Calculated properties

| crystal | space group | theory | average distance from the Mo site to its 6 nearest neighbors [Å] |
|---|---|---|---|
| monoclinic C1 Mo1 N1 Nb1 | C2/m | r2SCAN meta-GGA | 2.228 |
| monoclinic Mo1 S2 Se2 Sn1 | C2/m | r2SCAN+rVV10 | 2.508 |